Task: estimate the HSE result for Hf3GeO8 (No. 215).
Answer: calculated minimum direct energy gap 6.15 eV and calculated band gap including spin-orbit coupling 6.13 eV

Q: What does HSE give for (CH4)8(CS2) (No. 1)?
A: The calculated minimum direct energy gap is 4.75 eV.

Task: estimate the HSE result for BeSiP2 (Pna21).
Answer: calculated minimum direct energy gap 2.08 eV

Task: estimate the HSE result for PmAlO3 (P63/mmc) (remark: 4f levels left out).
Answer: calculated minimum direct energy gap 5.29 eV

Task: estimate the HSE result for Ge5O8 (No. 14).
Answer: calculated minimum direct energy gap 3.41 eV

Task: estimate the HSE result for RuIr8(NH3)2(AsS)8(S2) (No. 14).
Answer: calculated minimum direct energy gap 1.57 eV

Task: estimate the HSE result for Bi2CuO4 (P42/mbc).
Answer: calculated minimum direct energy gap 3.39 eV

Q: What does HSE give for MgInPTe (No. 31)?
A: The calculated minimum direct energy gap is 1.89 eV and the calculated band gap including spin-orbit coupling is 1.73 eV.